Calculated properties

At the PET-OMat-S+D3(BJ) (machine-learned potential) level, Na2AgRhCl6 (space group #146) (remark: doubtful: it relaxed to a cell whose proportions differ from the given one's by over 8%) shows a ΔH_f of -1.29 eV per atom. At the TPSS level, PtAlSn (space group #216) shows a ΔH_f of -0.61 eV per atom. As measured, BaV2O6 (C222) has a formation enthalpy of -2282 kJ/mol (298 K). According to DFT (r2SCAN), barium metavanadate (space group #21) has a ΔH_f of -2.84 eV per atom. According to DFT (r2SCAN), PbHgSeTe (space group #187) (remark: doubtful: it includes the strain energy of another functional's geometry) has a ΔH_f of -0.23 eV per atom. According to DFT-LDA, TiNb2B6 (space group R-3m) has a ΔH_f of -0.93 eV per atom. At the PET-OMAD-S (machine-learned potential) level, ScAu2Sb (space group #123) shows a ΔH_f of -0.54 eV per atom. At the hybrid DFT (HSE06) level, SrAgO2 (space group #123) shows a ΔH_f of -1.39 eV per atom. According to r²SCAN+D3(BJ)-ATM+SOC, ScPt2In (space group I-4m2) has a ΔH_f of -0.94 eV per atom. According to r²SCAN+SOC, VW3CN3 (space group #38) has a ΔH_f of -0.49 eV per atom. According to OFR2, Sc3SiC (space group #221) has a ΔH_f of -0.77 eV per atom. According to PET-OMat-S (machine-learned potential), HfTi3N4 (space group #221) has a ΔH_f of -1.77 eV per atom. At the optB88-vdW level, Hg4Se3Te (space group #160) shows a ΔH_f of -0.10 eV per atom. According to MS-B86bl, Pd3AlGa2O6 (space group #12) has a ΔH_f of -1.42 eV per atom. According to hybrid DFT (HSE06), CuHfN2 (space group #156) has a ΔH_f of -0.50 eV per atom. According to DFT-LDA, MoRu2Co (space group #123) has a ΔH_f of -0.03 eV per atom. At the PET-MAD-S 1.6 (machine-learned potential) level, Rb2ZrClI3Br2 (space group #8) shows a ΔH_f of -1.84 eV per atom. According to DFT-LDA, Y3CuSnS7 (space group #173) (remark: doubtful: it includes the strain energy of another functional's geometry) has a ΔH_f of -1.64 eV per atom. At the vdW-DF-C09 level, Na3AlAsP (space group #12) shows a ΔH_f of -0.54 eV per atom. At the PET-OMat-S (machine-learned potential) level, Cu2InGaS4 (space group I-42m) shows a ΔH_f of -0.54 eV per atom. At the optPBE-vdW level, In2BNP2 (space group Cm) shows a ΔH_f of -0.08 eV per atom. According to DFT (r2SCAN), CuHfSn (space group P63mc) has a ΔH_f of -0.29 eV per atom. According to PET-OMAD-S (machine-learned potential), In7P2AsSb4 (space group #160) has a ΔH_f of -0.09 eV per atom. According to DFT (r2SCAN), Pb3Sn2S2Se3 (space group #160) has a ΔH_f of -0.57 eV per atom. According to MS-PBEl, Ni2AgAu (space group #10) has a ΔH_f of 0.18 eV per atom. According to DFT-LDA, SnSi4C3Ge2 (space group #8) (remark: doubtful: it includes the strain energy of another functional's geometry) has a ΔH_f of 0.25 eV per atom. At the DFT (PBEsol) level, ScTiAu2 (space group #123) shows a ΔH_f of -0.58 eV per atom. At the optB88-vdW level, lithium thioantimonate (space group #215) shows a ΔH_f of -0.98 eV per atom. At the hybrid DFT (HSE06) level, Nb2TaMo4 (space group #160) (remark: doubtful: it includes the strain energy of another functional's geometry) shows a ΔH_f of -0.12 eV per atom. According to HSE06+D3(BJ), Hf2ZrTiS4Se4 (space group #1) has a ΔH_f of -1.62 eV per atom. At the hybrid DFT (HSE06) level, SnGe3C2 (space group #8) shows a ΔH_f of 0.63 eV per atom. At the SevenNet-l3i5 (machine-learned potential) level, ZrPtCu2 (space group #123) shows a ΔH_f of -0.34 eV per atom. According to optB86b-vdW, Ba2FeO3 (space group Immm) (remark: doubtful: it includes the strain energy of another functional's geometry) has a ΔH_f of -2.35 eV per atom.